Calculated properties

Q: What does one-shot HSE06 on r2SCAN+rVV10 orbitals and geometries give for a t-ZrO₂ (112) slab in vacuum (P42/nmc, 8 cation layers) (indexed with a = 3.6 Å, b = 3.6 Å, c = 5.2 Å, 1 × (O → 2 F) per 37 Å² surface cell on each side) (remark: this method missed its lab check; it may have no barrier to the lower form; only metastable; the k-mesh can miss a band edge)?
A: The ionisation energy I from bulk Ev (mean of top and bottom faces) is 9.52 eV.

Task: estimate the PBEsol result for Lu-substituted rutile TiO₂ (8-f.u. supercell, 2 Lu_Ti, 1 oxygen vacancy) (most stable arrangement identified, unstressed, Imm2 (No. 44), ideal rutile frame with a ≤ b, mechanically clamped monodomain at 0 K) (remark: the same calculation in r2SCAN+rVV10 missed its lab check; undoped rutile TiO2 comes out much too soft).
Answer: average total (electronic + ionic) dielectric constant 34.6, a-axis static dielectric constant 32.0, static dielectric tensor component εbb 32.0 and c-axis static dielectric constant 39.7

Q: What does HSE06 on r2SCAN geometries give for a Ga atom (bonded to 4 O; 3.20 Å from the defect) at an O vacancy holding one H (charge -1; as H on metal; the missing O was bonded to 2 In, 1 Ga and 1 Zn; nearest metals In at 2.1 Å, Zn at 2.1 Å, Ga at 2.1 Å, In at 2.2 Å and Zn at 3.3 Å) in amorphous In-Ga-Zn oxide (In:Ga:Zn = 2:1:3) (remark: such values missed their lab check; a learned potential made the glass; metals trap two of the electrons, and in HSE06 such forms are almost never as stable as charge +1; includes a lasting rearrangement of the glass; the sign means little, as η is near 1)?
A: The C_Q(⁷¹Ga) is -9.4 MHz.

Q: What does HSE06 give for calcium- and tantalum-codoped wurtzite GaN, with 25% and 12.5% of cation sites occupied, respectively (0 GPa, Ga₃₀Ca₁₂Ta₆N₄₈ quasirandom supercell, single configuration, one polar domain) (remark: not checked against measurements)?
A: The e31 is -0.69 C m⁻², the e15 is -0.33 C m⁻² and the e31,f is -0.70 C m⁻².